Calculated properties

Crystal  Space group  Case  Theory  Remark  Defect formation energy [eV]
Ru3Pd2Ni3Ge8  Pm, no. 6  neutral Ge_Ni defect (site 2 of 3), 32-atom cell, from the pure elements  r2SCAN-L  doubtful: it includes the strain energy of another functional's geometry  2.63
LiTiP2O7  P2_1, no. 4  neutral V_O defect (site 6 of 7), 44-atom cell, from the pure elements  r²SCAN  -  4.53